HgSnCl6 (#148) by SevenNet-l3i5 (machine-learned potential) => bulk elastic modulus 22 GPa
LaRh3Al2 (#191) by rev-vdW-DF2 => density of states within about 0.2 eV of the Fermi energy 0.522 states/eV per atom, isotropic shear modulus μ (Hill approximation) 72.68 GPa, Hill Young's modulus EH 185.6 GPa, elastic stiffness c11 234.2 GPa, elastic stiffness c12 69.55 GPa, elastic stiffness c13 100.5 GPa
Ga5P3Sb2 (R3m), +1.6% uniaxial strain along [11-20] by N12 => strain energy Es 1.550 meV atom⁻¹, stress along the uniaxial loading direction (positive for tension) 1.560 GPa
SrRuCoAs2 (I-4m2) by DFT-r2SCAN => volume per atom 19.1 Å³ per atom
LiCa2NTe (#123) by PET-MAD-S 1.6+D3(BJ) (machine-learned potential) (remark: without LO-TO splitting) => maximum zone-center phonon frequency (no LO-TO splitting) 414 cm^-1
ordered AlP0.8As0.2 (#82) by DFT-r2SCAN => theoretical density 2.640 g cm⁻³, average nearest-neighbor distance 2.380 Å, lattice constant a 8.723 Å, unit-cell parameter c 5.518 Å, ⟨dNN⟩ (Al site, 4-fold coordination) 2.389 Å
In7P2As2Sb3 (#119) by PET-MAD-S 1.6 (machine-learned potential) => bulk elastic modulus 52 GPa
LaZrSi3 (P63/mmc) by TPSS => calculated bandgap energy 0.00 eV
Ta4Ni3 (#191) by SevenNet-l3i5 (machine-learned potential) => elastic stiffness c44 42.88 GPa, maximum zone-centre phonon frequency ω_max of the modelled cell 295.2 cm^-1, Voigt-Reuss-Hill Poisson ratio ν_VRH 0.371, polycrystalline longitudinal sound velocity 4.666 km s⁻¹, vt (polycrystal) 2.116 km s⁻¹, Debye temperature from elastic wave velocities 289.0 K
AgCu3Pt2 (P3m1) by DFT-PBEsol => elastic stiffness c33 305.6 GPa, elastic stiffness c44 48.77 GPa, direction-averaged ωp 6.947 eV, basal-plane Drude plasma energy ħω_p 7.516 eV, c-axis Drude plasma frequency 5.642 eV, direction-averaged ρλ 8.647 10⁻¹⁶ Ω m²
ordered Ga0.5Al0.5BAsP (#6) by DFT (LDA) => vt (polycrystal) 4.164 km s⁻¹, Debye temperature from elastic wave velocities 538.8 K
Al2AsSb (P3m1), +1% biaxial strain in the (0001) plane by TM => volume per atom 26.1 Å³ per atom
Ag2Cu5Al (#139), at the lattice parameters of Ag2Zn5Al by r2SCAN+SOC => calculated bandgap energy 0.00 eV
Au3Ag2In (#187), strained +2.25% in shear between [11-20] and [0001] by DFT-r2SCAN (remark: without LO-TO splitting) => maximum zone-center phonon frequency (no LO-TO splitting) 159 cm^-1
Ba3SeTe2 (Immm) by DFT (LDA) => hole effective mass mh* harmonically averaged over directions 0.391 m₀
KTlGe2Br6 (#146) by DFT-r2SCAN => calculated bandgap energy 2.55 eV